{"formula": "the reaction CO* → C* + O* on Ir(100)", "xc": "r2SCAN+rVV10//rev-vdW-DF2", "remark": "not checked against measurements", "reaction energy (each species adsorbed separately) [eV]": 0.64}